First-principles data

Crystal & Space group & Theory & Remark & Result \\
\hline
Rb3Re2O8 & R-3m & r2SCAN & - & volume 18.9 Å³ per atom \\
CsPuBr2Cl6 & P-1 & r2SCAN+rVV10 & - & hole mass (at 18° from [1−11]) 2.7 m_e; hole mass (at 29° from [1−1−1]) 7.3 m_e; hole mass (at 15° from [110]) 20 m_e \\
tetragonal intermetallic Sr2PtAu3Sn4 & P-4m2 & r2SCAN & - & mean Bader basin volume (Sr) 20.2 Å³; mean Bader basin volume (Pt) 27.1 Å³; mean Bader basin volume (Au) 28.4 Å³; mean Bader basin volume (Sn) 23.7 Å³ \\
tetragonal intermetallic NbCu3Zn2 & P4/mmm & r2SCAN & - & reflectance (450 nm) 48 %; reflectance (550 nm) 38 %; reflectance (633 nm) 67 %; reflectance (650 nm) 70 % \\
antiperovskite Mg3AsN & Pm-3m & r2SCAN shifted to the HSE06 gap & - & direct absorption at 589 nm 0.00 per μm; efficiency of an ideal solar cell 0.5 μm thick by direct absorption 15.8 % \\
monoclinic InNaGeS3 & P21/m & r2SCAN+rVV10 & - & electron mass within layers 0.36 m_e; electron density of states mass 0.98 m_e; effective density of conduction states at 300 K 2.5e+19 per cm³; distance to the next conduction band 0.76 eV; hole mass 0.92 m_e; hole mass within layers 0.63 m_e \\
hexagonal samarium copper silicide SmCuSi & P63/mmc & r2SCAN & - & mean Bader charge (Sm) 1.59 e; mean Bader charge (Cu) -0.57 e; mean Bader charge (Si) -1.03 e \\
triclinic C14H12CoN2O10 & P-1 & r2SCAN+rVV10 & - & other spins edge below the valence band top 0.36 eV; other spins edge above the conduction band bottom 0.01 eV \\
orthorhombic holmium tungsten carbide HoWC2 & Pnma & r2SCAN & metallic, and in good metals electrons carry most of the heat & bulk over shear modulus 1.76; longitudinal sound speed 5.69 km/s; transverse sound speed 3.23 km/s; mean sound speed 3.60 km/s; Debye temperature 457 K; minimum lattice thermal conductivity 1.2 W/(m K) \\
rhombohedral Bi3Y8SbTe4 & R-3m & r2SCAN+rVV10 & - & field gradient Vzz (Bi) 3.31 ×10²¹ V/m²; field gradient's asymmetry (Bi) 0.06; quadrupole coupling size (Bi) 33.8 MHz; highest NQR line (Bi) 5.63 MHz; field gradient Vzz (Sb) 1.63 ×10²¹ V/m²; field gradient's asymmetry (Sb) 0.00 \\
EuMnI4 & P2/m & r2SCAN+U+rVV10 & - & quadrupole coupling size (Mn) 4.95 MHz; highest NQR line (Mn) 1.40 MHz \\
monoclinic europium tin fluoride EuSnF7 & P21 & r2SCAN & - & mean Bader basin volume (Eu) 14.3 Å³; mean Bader basin volume (Sn) 9.2 Å³; mean Bader basin volume (F) 15.6 Å³ \\